DFT results

With rev-vdW-DF2, we obtain for H2 adsorbed on Ru(10-15) precovered with 3.0 tmm per nm² (1.35 nm² cell, tmm: trimethylenemethane) (remark: this method missed its lab check on clean surfaces; the search may have missed a lower arrangement of the layer) a binding energy to the surface (negative if bound) of -0.33 eV. Calculations on ScCp3 adsorbed on Al/Sc-terminated Al3Sc(111) precovered with 2.5 CH3CH(CH2)CH3 per nm² (2.03 nm² cell) with optB88-vdW//rev-vdW-DF2 (remark: the same calculation in rev-vdW-DF2 missed its lab check on clean surfaces) yield a binding energy to the surface (negative if bound) of -1.77 eV and a coverage-induced change in adsorption energy from the clean surface (positive if weaker) of -0.26 eV. Calculations on CO adsorbed on the Ir(211) surface precovered with 5.5 × 10^14 O atoms/cm² (1.09 nm² cell) with rev-vdW-DF2 (remark: this method missed its lab check on clean surfaces) yield a binding energy to the surface (negative if bound) of -1.98 eV and a coverage-induced change in adsorption energy from the clean surface (positive if weaker) of 0.48 eV. Calculations on HCOOH adsorbed on Mo(110) already carrying 2.7 CH<sub>2</sub>CHCH<sub>2</sub> adsorbates per square nanometre (1.12 nm² cell) with r²SCAN+rVV10//rev-vdW-DF2 (remark: the same calculation in rev-vdW-DF2 missed its lab check on clean surfaces) yield a binding energy to the surface (negative if bound) of -1.74 eV and a coverage-induced change in adsorption energy from the clean surface (positive if weaker) of 0.19 eV. Calculations on NF<sub>3</sub> on the GaN(0001) surface with 3/4 ML NH<sub>2</sub> and 1/4 ML NH<sub>3</sub> on the top Ga atoms (coverage 0.95 per nm², intact) with ωB97M-V//r²SCAN+rVV10 (remark: not checked against measurements; the slab has an unscreened polarization field) yield a ΔE<sub>ads</sub> (negative means binding) of -0.18 eV. With rev-vdW-DF2, we obtain for Si-terminated NbSi<sub>2</sub>(10-12) with 9.8 Si per nm² preadsorbed plus adsorbed atomic I (1.53 nm² cell) (remark: this method missed its lab check on clean surfaces) a binding energy to the surface (negative if bound) of -2.61 eV and a coverage-induced change in adsorption energy from the clean surface (positive if weaker) of 0.20 eV. Calculations on MeOH adsorbed on hydroxylated α-Al2O3(0001), with 5.1 terminal OH and 5.1 bridging OH per nm² (coverage 0.73 per nm², intact) with RPBE-D3//r²SCAN+rVV10 (remark: not checked against measurements; a bond of the surface opens) yield a ΔE<sub>ads</sub> (negative means binding) of -0.87 eV. With RPBE-D3//r²SCAN+rVV10, we obtain for hexafluorobutadiene adsorbed on bare bixbyite Y2O3(111) (coverage 0.52 per nm², intact) (remark: not checked against measurements; at best metastable, as a reacted form is lower in r2SCAN+rVV10) a ΔE<sub>ads</sub> (negative means binding) of -2.05 eV. With RPBE-D3//r²SCAN+rVV10, we obtain for MoF<sub>6</sub> on the fluorinated rutile SnO<sub>2</sub>(110) surface carrying 4.7 terminal and 4.7 bridging F atoms per nm² (coverage 0.78 per nm², intact) (remark: not checked against measurements; depends on the slab's thickness) a ΔE<sub>ads</sub> (negative means binding) of -0.26 eV. With RPBE//rev-vdW-DF2, we obtain for AlFI<sub>2</sub>* on Al-terminated NiAl(100) (remark: the same calculation in rev-vdW-DF2 missed its lab check) a binding energy to the surface (negative if bound) of -2.05 eV and a ΔE<sub>f</sub> [Al(s), HF(g), HI(g), H<sub>2</sub>(g) reference] of -5.00 eV. With optB88-vdW//rev-vdW-DF2, we obtain for SiCl4 adsorbed on Si-terminated ZrSi2(021) (axes c < a < b) (remark: the same calculation in rev-vdW-DF2 missed its lab check) a binding energy to the surface (negative if bound) of -0.47 eV and a formation energy w.r.t. HCl(g) + SiH<sub>4</sub>(g) + H<sub>2</sub>(g) of -3.73 eV. Calculations on WOF<sub>4</sub> on the Si-terminated (112) surface of tetragonal WSi<sub>2</sub> bearing 4.8 CH<sub>3</sub> species per nm² (1.24 nm² cell) with rev-vdW-DF2 (remark: this method missed its lab check on clean surfaces) yield a binding energy to the surface (negative if bound) of -0.36 eV. Calculations on O<sub>2</sub> adsorbed on Rh(111) precovered with 2.5 Me-amd per nm² (1.57 nm² cell, Me-amd: N,N'-dimethylacetamidinate) with r²SCAN+rVV10//rev-vdW-DF2 (remark: the same calculation in rev-vdW-DF2 missed its lab check on clean surfaces; the slab's lower magnetic state isn't used) yield a binding energy to the surface (negative if bound) of -2.03 eV. With optB88-vdW//rev-vdW-DF2, we obtain for SiHI<sub>3</sub> adsorbed at 2.9 PF<sub>3</sub> nm⁻² precoverage on the Ni-terminated δ-Ni<sub>2</sub>Si(100) surface (axes b<a<c) (1.05 nm² cell) (remark: the same calculation in rev-vdW-DF2 missed its lab check on clean surfaces; the layer rearranges into a higher form than its reference, and a lower one may exist; an adsorbate has partly split; an adsorbed state may be short-lived) a binding energy to the surface (negative if bound) of -2.37 eV. Calculations on the Co(CO)<sub>3</sub>(NO)/CoSi(100) adsorption system (Co/Si-terminated, 2.6 N(CH<sub>3</sub>)<sub>2</sub>/nm² preadsorbed) (1.17 nm² cell) with rev-vdW-DF2 (remark: this method missed its lab check on clean surfaces; a pose with a barely broken bond is lower; an adsorbed state may be short-lived; it may split as it lands) yield a binding energy to the surface (negative if bound) of -1.99 eV. Calculations on SiH<sub>3</sub>N(CH<sub>3</sub>)<sub>2</sub> adsorbed on the Si-terminated NiSi<sub>2</sub>(111) surface pre-covered by 15.6 Ni nm⁻² (1.15 nm² cell) with rev-vdW-DF2 (remark: this method missed its lab check on clean surfaces) yield a binding energy to the surface (negative if bound) of -2.37 eV. Calculations on Al(hfac)Cl2 adsorbed on Al/Cu-terminated θ-CuAl2(101) (hfac: hexafluoroacetylacetonate) with rev-vdW-DF2 (remark: this method missed its lab check; the surface itself rearranges) yield a binding energy to the surface (negative if bound) of -1.66 eV and a ΔE<sub>form</sub> vs. solid Al and gaseous HCl, H<sub>2</sub>O, CH<sub>4</sub>, HF, H<sub>2</sub> of 4.14 eV. With ωB97M-V//r²SCAN+rVV10, we obtain for SiMe3(NHSiMe3) adsorbed on a free monolayer of WS2 (coverage 0.72 per nm², intact) (remark: not checked against measurements) a ΔE<sub>ads</sub> (negative means binding) of -0.66 eV. Calculations on SiCl<sub>4</sub> adsorbate on the Si-terminated (111) surface of CoSi<sub>2</sub> precovered with 3.4 C₂H₅C₅H₄ per nm² (1.49 nm² cell) with optB88-vdW//rev-vdW-DF2 (remark: the same calculation in rev-vdW-DF2 missed its lab check on clean surfaces; the layer has a lower arrangement that the search missed) yield a binding energy to the surface (negative if bound) of -0.54 eV. Calculations on SiMe2(NMe2)2 adsorbed on fluorinated anatase TiO2(101), with 5.2 terminal F and 5.2 bridging F per nm² (coverage 0.86 per nm², intact) with rev-vdW-DF2//r²SCAN+rVV10 (remark: not checked against measurements; the gap nearly closes, so it's sensitive to the cell and method) yield a ΔE<sub>ads</sub> (negative means binding) of -1.02 eV. With ωB97M-V//r²SCAN+rVV10, we obtain for Zr(NMe2)4 adsorbed on amorphous HfO2 with 6.7 F per nm² (coverage 0.84 per nm², intact) (remark: not checked against measurements; one small patch, and a learned potential made the glass; the surface is metastable, as it has a lower form) a ΔE<sub>ads</sub> (negative means binding) of -3.09 eV. With RPBE-D3//r²SCAN+rVV10, we obtain for InMe3 adsorbed on β-Si3N4(0001) with 6.0 Si-H and 6.0 NH per nm² (coverage 0.67 per nm², intact) (remark: not checked against measurements) a ΔE<sub>ads</sub> (negative means binding) of -0.72 eV. With RPBE-D3//r²SCAN+rVV10, we obtain for Pt(MeCp)Me3 adsorbed on bare wurtzite ZnO(10-10) (coverage 0.75 per nm², intact) (remark: not checked against measurements; partly dissociated, with a bond stretched by over 18%) a ΔE<sub>ads</sub> (negative means binding) of -1.80 eV. Calculations on Al(CH<sub>3</sub>)<sub>3</sub> adsorbed on the Al-terminated Al<sub>3</sub>Ta(110) surface pre-covered by 5.7 I nm⁻² (1.4 nm² cell) with rev-vdW-DF2 (remark: this method missed its lab check on clean surfaces; the layer rearranges into a higher form than its reference, and a lower one may exist; it may split as it lands) yield a binding energy to the surface (negative if bound) of -0.68 eV. Calculations on Ni(iPr-dad)2 adsorbed on Ni/Si-terminated NiSi(111) precovered with 3.9 I per nm² (1.54 nm² cell, iPr-dad: 1,4-diisopropyl-1,4-diazabutadiene) with RPBE//rev-vdW-DF2 (remark: the same calculation in rev-vdW-DF2 missed its lab check on clean surfaces) yield a binding energy to the surface (negative if bound) of 0.58 eV.